Computed values

compound & method & remark & E_segr vs the same defect in bulk RuAl (<0 = bound) [eV] \\
\hline
diffusion of the pair of substitutional S and a vacancy on Ru sites along the Σ9 (221)[1-10] symmetric tilt grain boundary in CsCl-type RuAl & RPBE & not checked against measurements; the defect's lowest form includes an antisite, and might come apart & -1.85 \\